According to SevenNet-0 (machine-learned potential), thiospinel Cr2CuS4 (starting from the Fd-3m phase) has an energy relative to the I41/amd structure of 0.000 meV/atom.

According to PET-MAD-S 1.6 (machine-learned potential), bcc Sb has an energy relative to the I41/amd structure of 187.9 meV/atom.

At the PET-OMat-S (machine-learned potential) level, hexagonal ThSi2 (P6/mmm, hexagonal) shows an energy relative to the I41/amd structure of -1.60 meV/atom.

According to MACE-MPA-0 (machine-learned potential), P-AuBr (remark: doubtful: it includes the strain energy of another functional's geometry) has an energy relative to the I41/amd structure of -13.42 meV/atom.